formula & case & method & remark & result \\
\hline
amorphous SiO2 surface with an OH density of 4.1 nm⁻² & reaction O-H* + Si2Cl6 → O-Si(SiCl3)Cl2* + HCl (first ligand exchange; SiCl3 = trichlorosilyl), 1.45 nm² cell & rev-vdW-DF2//r2SCAN+rVV10 & r2SCAN+rVV10 missed its lab check on barriers; one patch of a glass that a learned potential made & Ea from the adsorbed state 0.84 eV; ETS relative to separated reactants 0.14 eV; activation energy of the reverse reaction starting from the adsorbed products 1.00 eV; overall energy barrier including desorption (largest rise from any state to a later one) 0.84 eV \\
(2×1)-reconstructed Si(100) carrying one F on every dimer atom & etch step (*Ge)(*Si)SiF2 → the surface without it + SiF2(g) (SiF2 leaving; once the site has reacted with 1 F2; Ge in place of one of the site's Si neighbours), 1.18 nm² cell & RPBE//r2SCAN+rVV10 & r2SCAN+rVV10 missed its lab check on barriers; no saddle was found & activation barrier 1.73 eV; overall barrier including desorption (largest rise from any state to a later one) 1.87 eV \\
a-Si3N4 (F: 4.3 nm⁻², NH: 4.3 nm⁻²) & reaction aniline → NHPh* + H* (by N-H scission, opening one of the surface's Si-N bonds), 1.16 nm² cell & r2SCAN+rVV10 & this method missed its lab check on barriers; its edge-sharing tetrahedra may be unusually reactive; one patch of a glass that a learned potential made; the slab has a lower form & activation barrier relative to the adsorbed state 1.13 eV; ETS relative to the separated reactants 0.21 eV \\
clean m-HfO2(001) & etch step (*F)3(*O)2(*OH)HfF → the surface without it + HfF4(g) (HfF4 leaving; once the site has reacted with 4 HF), 1.06 nm² cell & RPBE//r2SCAN+rVV10 & not checked against measurements; it's only for a move to another site; the saddle may be that of another motion; the surface is metastable, as it has a lower form & activation barrier 0.09 eV; Ea,rev (from the adsorbed products) 0.30 eV; overall barrier including desorption (largest rise from any state to a later one) 1.21 eV \\
Si0.5Ge0.5(100)-(2×1) with one F per dimer atom & etch step (*Si)2(*SiF)GeF + HF(g) → (*Si)(*SiF)GeF2 + *SiH (HF breaking the Ge-Si back bond), at a site where one Ge atom starts bonded to F at 1.74, Si at 2.40, Si at 2.41, Si at 2.46 Å, 1.22 nm² cell & HSE06-D3(BJ)//r2SCAN+rVV10 & r2SCAN+rVV10 missed its lab check on barriers; one random arrangement of the alloy & Ea from the adsorbed state 1.94 eV; transition state energy with respect to the separated reactants 1.48 eV; activation energy of the reverse reaction 1.24 eV \\
otherwise H-passivated 4H-SiC(000-1) surface with bilayer-high steps & reaction CH3* → CH2* + H* (decomposition of an adsorbed fragment; the group's H moves to a surface Si atom that is two bonds from its site) at two neighbouring atoms of a step's edge (Si-CH3 and bare Si), 2.62 nm² cell & r2SCAN+rVV10 & this method missed its lab check on barriers & activation barrier 1.40 eV; activation energy of the reverse reaction 0.93 eV \\
otherwise hydrogen-terminated Si(001) 2x1 surface & reaction Cl* + H* → HCl(g) (recombinative desorption) at the two atoms of one dimer (Si-Cl and Sn-H), 2.36 nm² cell & rev-vdW-DF2//r2SCAN+rVV10 & r2SCAN+rVV10 missed its lab check on barriers & activation barrier 1.76 eV; activation energy of the reverse reaction starting from the adsorbed products 0.05 eV; overall energy barrier including desorption (largest rise from any state to a later one) 2.01 eV \\
Ir(111) with a terrace Br coverage of 1.0 nm⁻² & etch step *IrBr + *Br → IrBr2(g) (the Ir is an adatom, and takes Br from the terrace), 1.02 nm² cell & rev-vdW-DF2//r2SCAN+rVV10 & not checked against measurements; the saddle may be that of another motion & activation barrier 0.27 eV; Ea,rev (from the adsorbed products) 0.10 eV \\
clean molybdenum (110) surface & reaction [C6H17N2Si]* + MoO2(acac)2 → acac* + [C6H17N2Si]MoO2(acac)* (MoO2(acac)2 = bis(acetylacetonato)dioxomolybdenum) at a full inhibitor layer of bis(dimethylamino)dimethylsilane (bound by SiMe2(NMe2)2 → SiC6H17N2* + ½ H2; 2.0 per nm²), 1.54 nm² cell & optB88-vdW//r2SCAN+rVV10 & not checked against measurements; from a constrained structure, not a true saddle; the adsorbed precursor is ionized, so this holds only at about one per cell & activation barrier relative to the adsorbed state 3.98 eV \\
Cu2O(100) with 5.6 bridging OH per nm² (a model of copper's native oxide) & reaction Mo(cht)(CO)3 → Mo(cht)(CO)2* + CO (Mo(cht)(CO)3 = tricarbonyl(cycloheptatriene)molybdenum), 1.43 nm² cell & HSE06-D3(BJ)//r2SCAN+rVV10 & r2SCAN+rVV10 missed its lab check on barriers & activation barrier relative to the adsorbed state 1.59 eV; ETS relative to the separated reactants 0.52 eV \\
otherwise H-terminated Ge(001)-2×1 with −3.0% in-plane strain & reaction Cl* + H* → HCl(g) (recombinative desorption; both atoms leave one Ge atom) with both atoms from the first of two neighbouring top atoms that aren't dimerised (GeH-Cl and GeH-H), 2.41 nm² cell & r2SCAN+rVV10 & this method missed its lab check on barriers & activation barrier 1.85 eV; activation energy of the reverse reaction starting from the adsorbed products 0.67 eV \\